Computed values

Formula; Space group; System; Theory; Result
Cs4SeS; P4/mmm; -; r2SCAN+rVV10; "B/G ratio 2.81; longitudinal elastic wave velocity (v_l) 2.44 km s⁻¹; transverse wave speed c_T 1.20 km s⁻¹; v_m 1.35 km s⁻¹; Θ_D 112 K; κ_ph,min 0.21 W/m-K"
Cs1 Cu1 K2 O2; No. 58; -; r2SCAN shifted to the HSE06 gap; "refractive index for 589 nm light polarised parallel to the a-axis 1.85; RI at 589 nm (along b) 1.85; refractive index along the c axis at 589 nm 1.83"
Mg4 Pd2 Sn5; No. 10; -; DFT-r2SCAN; "first-neighbor distance r(Mg–Pd) 2.72 Å; first-neighbor distance r(Pd–Sn) 2.77 Å; first-neighbor distance r(Mg–Sn) 3.07 Å"
Hf3ZrBi2As2; P3m1; -; DFT-r2SCAN; atomic volume 23 Å3/atom
Aurivillius-phase lead bismuth niobate; No. 36; -; DFT-r2SCAN; formation energy per atom -2.2 eV atom⁻¹
Na4Al3Ge3O12Br; P-43n; -; DFT-r2SCAN; "ΔE_hull 0.0 meV per atom; E_coh 5.10 eV atom⁻¹; crystal density 2.93 g/cc"
Cs1 O6 Ta1 U1; No. 74; -; DFT-r2SCAN; "5p orbital population per Cs atom (occupied states) 6.0; Cs 5p-band center vs. VBM (occupied states) -6.62 eV; 6d orbital population per U atom (occupied states) 1.7; U 6d-band center vs. VBM (occupied states) -3.32 eV; 5f orbital population per U atom (occupied states) 2.4; U 5f-band center vs. VBM (occupied states) -2.04 eV"
Ge2 La6 Sn1; No. 71; tin-119 Mössbauer spectra; DFT-r2SCAN; site-averaged isomer shift δ_IS (CaSnO3 or SnO2 reference) 1.87 mm/s
Fe12 P7 Zr2; No. 174; -; DFT-r2SCAN; "unscreened Drude plasma frequency ħω_p 1.09 eV; lowest plasmon excitation energy 22.55 eV; absorptance averaged over the solar spectrum in the opaque limit 46 %; visible light transmission (VLT) through a 10 nm film 20 %; average imaginary part of the interband relative permittivity (800–2500 nm) 31"
Ni3 Pt2; No. 11; -; DFT-r2SCAN; "average Bader volume of Ni 11.0 Å^3; average Bader volume of Pt 15.7 Å^3"
Br8 In5 Mn1; No. 160; -; DFT-HSE06; "largest magnitude of the magnetisation integrated over one Mn-centred atomic sphere 4.40 Bohr magnetons; largest magnitude of the magnetisation integrated over one In-centred atomic sphere 0.24 Bohr magnetons"
Bi1 O6 Rb2 Y2; No. 12; -; DFT-r2SCAN; μ_0M_s 0.056 T
Mo2 Pd1 Rh1; No. 123; -; DFT-r2SCAN; density of states at the Fermi energy 0.74 per eV per atom
Dion–Jacobson layered perovskite CsLaNb2O7; -; -; DFT-r2SCAN; incompressibility 83 GPa
RuZnSb6; C2/m; -; r2SCAN+rVV10; "orbital-resolved DOS at E_F for Ru 4d (eV⁻¹ per Ru atom) 0.71; orbital-resolved DOS at E_F for Zn 3d (eV⁻¹ per Zn atom) 0.047; orbital-resolved DOS at E_F for Sb 5s (eV⁻¹ per Sb atom) 0.040; orbital-resolved DOS at E_F for Sb 5p (eV⁻¹ per Sb atom) 0.43"
Ni1 O9 Pu2 Rb3; No. 164; -; r2SCAN+U shifted to the HSE06 gap; "computed optical absorption onset relative to E_g 0.03 eV; optical absorption edge at 10 μm⁻¹ (direct transitions only) 0.57 eV; linear absorption coefficient (direct transitions, 589 nm) 9.2 per μm; maximum theoretical PV efficiency for a 0.5-micrometer-thick absorber (direct absorption only) 13.0 %"